First-principles data

| formula | symmetry | system | theory | remark | result |
|---|---|---|---|---|---|
| tetragonal AlPdMg4(1 0 0) surface | I422 | 6.7 Å thick | DFT (PBEsol) | - | calculated electronic band gap 0.00 eV |
| SrHI | - | S substitutional on I (SI) in a sheet, 1 of 8 replaced | HISS | doubtful | EA 5.34 eV |
| NaAlSnPbO6 | R3 | - | hybrid DFT (HSE06) | - | volume 11.7 Å³ per atom |
| hexagonal Al3TiZr2 | P63/mmc | neutral Al-on-Zr antisite defect (AlZr), 36-atom supercell, referenced to the pure elements | r2SCAN+SOC | - | E_form 1.00 eV |